Si-site Co at the symmetric tilt grain boundary with (112) boundary plane and [11̄0] tilt axis in C11b MoSi₂ (Si-site substitution at the loosest site, GB area per solute 0.82 nm²) was studied in r2SCAN meta-GGA (remark: not checked against measurements), where its solute binding energy relative to a substitutional site in bulk MoSi₂, negative if bound equals -0.46 eV.
S substituting for Si at the tetragonal MoSi₂(110)/N-terminated TiN(111) coincidence interface (solute on an Si site, 1.8 Å from the interface, 0.71 nm²/solute, 4:9 matched surface cells, rotated 0.1°, TiN strained by 0.9%/0.6%) was studied in r2SCAN meta-GGA (remark: not checked against measurements; an idealized interface, with no sites tried inside the TiN), where its solute binding energy relative to a substitutional site in bulk MoSi₂, negative if bound equals -0.80 eV.
C substituting for Si at the coincidence interface of tetragonal MoSi2(110) with Si-terminated 3C-SiC(111) (substituting on the most compressed Si site, one solute atom per 0.71 nm², matched at 4:9 surface cells, rotated by 0.1°, SiC strained by -2% and -2.3%) was studied in r2SCAN meta-GGA (remark: not checked against measurements; an idealized interface, with no sites tried inside the SiC; a lower, rearranged form isn't counted), where its solute binding energy relative to a substitutional site in bulk MoSi₂, negative if bound equals -0.36 eV.
Cl substituting for Mo at the coincidence interface of tetragonal MoSi2(110) with bcc Ta(110) (1 solute per 1.06 nm², 3:7 surface unit cell match, twist angle 24.7°, Ta strain 1.4% and -3.1%) was studied in RPBE (remark: not checked against measurements; an idealized interface, with no sites tried inside the Ta; a lower, rearranged form isn't counted), where its min E_seg vs. substitutional solute in bulk MoSi₂ (E_seg < 0: segregation favored) equals -2.64 eV.
Si substituting for Mo at the coincidence interface of tetragonal MoSi2(110) with N-terminated wurtzite AlN(000-1) (one antisite atom per 0.71 nm², 4:9 coincidence of surface cells, 0.1° rotation, AlN strained by -2.8% and -3.1%) was studied in r2SCAN meta-GGA (remark: not checked against measurements; an idealized interface, with no sites tried inside the AlN), where its min E_seg vs. substitutional solute in bulk MoSi₂ (E_seg < 0: segregation favored) equals -5.03 eV.
Mo substituting for Si at the coincidence interface of tetragonal MoSi2(110) with Ta-terminated WC-type TaN(0001) (substituting on the most open Si site, one antisite atom per 0.71 nm², matched at 4:9 surface cells, rotated by 0.1°, TaN strained by 2.8% and 2.5%) was studied in r2SCAN meta-GGA (remark: not checked against measurements; an idealized interface, with no sites tried inside the TaN), where its solute binding energy relative to a substitutional site in bulk MoSi₂, negative if bound equals -2.79 eV.
Mo substituting for Si at the metastable form of the coincidence interface of tetragonal MoSi2(110) with O-terminated α-quartz SiO2(0001) (substituting on the most compressed Si site, one antisite atom per 1.59 nm², matched at 9:7 surface cells, rotated by 19°, SiO2 strained by 4.4% and 4%) was studied in r2SCAN meta-GGA (remark: not checked against measurements; an idealized interface, with no sites tried inside the SiO2; the partner has distorted; the clean interface may be only metastable; the host has moments that may be an artifact), where its solute binding energy relative to a substitutional site in bulk MoSi₂, negative if bound equals -1.62 eV.
Within r2SCAN meta-GGA, Sb substituting for Si at the coincidence interface of tetragonal MoSi2(110) with β-Si3N4(0001) (substituting on the most compressed Si site, one solute atom per 0.53 nm², matched at 3:1 surface cells, rotated by 29.9°, Si₃N₄ strained by 3.1% and 2.8%) (remark: not checked against measurements; an idealized interface, with no sites tried inside the Si3N4) is found to have a solute binding energy relative to a substitutional site in bulk MoSi₂, negative if bound of -0.66 eV.
Mo substituting for Si at the coincidence interface of tetragonal MoSi2(110) with two sheets of graphene (substituting for Si 0.6 Å from the interface plane, one antisite atom per 0.71 nm², matched at 4:13 surface cells, rotated by 13.9°, graphene strained by 2.1% and 1.8%) was studied in r2SCAN+rVV10 (remark: not checked against measurements; an idealized interface, with no sites tried inside the graphene; the antisite atom relaxes over 1 Å off that site), where its solute binding energy relative to a substitutional site in bulk MoSi₂, negative if bound equals -3.12 eV.